Computed values

- Ce4TeSe3F4 (I4mm): DFT (PBEsol) DOS within ~0.4 eV of EF 2.338 states/eV per atom, spin polarization P close to the Fermi level 87.42 %, highest spin magnetic moment among all atomic sites 0.942 μB, CeTeF–CeSeF mixing energy (P4/nmm endmembers as reference) 21.99 meV atom⁻¹
- Sc4Sb3Se (Cmmm): r2SCAN meta-GGA cell parameter a 8.195 Å, cell parameter along the b axis 11.56 Å, cell length c 4.085 Å